When BaMgF2 (space group R-3m) is calculated with SOGGA, the lowest optical phonon at the zone centre (negative if imaginary) is 94.65 cm⁻¹.
We ran PET-OMAD-S (machine-learned potential) on WRu3Cu2 (space group P4/mmm) and found that its lowest optical phonon at the zone centre (negative if imaginary) is 78.65 cm⁻¹.
When Cd4Mg2Se5Te (space group P3m1) (pressure: 0.5 GPa) is calculated with r2SCAN meta-GGA, the lowest optical phonon at the zone centre (negative if imaginary) is 21.17 cm⁻¹.
We ran r2SCAN meta-GGA on RhAsTe (space group P213) and found that its lowest optical phonon at the zone centre (negative if imaginary) is 105.4 cm⁻¹ and its birefringence (extraordinary less ordinary index) is 0.000.
We ran Stillinger-Weber (force field) on Cd5ZnSe3Te3 (space group P3m1) and found that its lowest optical phonon at the zone centre (negative if imaginary) is 29.73 cm⁻¹.
We ran PET-MAD-S 1.6+D3(BJ) (machine-learned potential) on Cd2Hg3STe4 (space group R3m) and found that its lowest optical phonon at the zone centre (negative if imaginary) is 11.05 cm⁻¹.
We ran HSE06 hybrid DFT on Bi2O2Se (space group I4/mmm) and found that its lowest optical phonon at the zone centre (negative if imaginary) is 22.35 cm⁻¹.
We ran r2SCAN meta-GGA on Pd2In3 (space group P-3m1) (+2% [11-20] uniaxial strain) and found that its lowest optical phonon at the zone centre (negative if imaginary) is 87.79 cm⁻¹.
We ran BEEF-vdW on MgNi2Al (space group P4/mmm) and found that its lowest optical phonon at the zone centre (negative if imaginary) is 107.8 cm⁻¹.
When Sr2MgS3 (space group P-3m1) is calculated with HSE06 hybrid DFT, the lowest optical phonon at the zone centre (negative if imaginary) is 89.44 cm⁻¹.
When SrPb5Te6 (space group C2/m) is calculated with r2SCAN meta-GGA, the lowest optical phonon at the zone centre (negative if imaginary) is 25.27 cm⁻¹, the mean electronic relative permittivity is 16.59 and the long-wavelength refractive index (mean over directions) is 4.073.
We ran PET-MAD-S 1.6 (machine-learned potential) on MgVGe (space group P4/nmm) and found that its lowest optical phonon at the zone centre (negative if imaginary) is 132.1 cm⁻¹.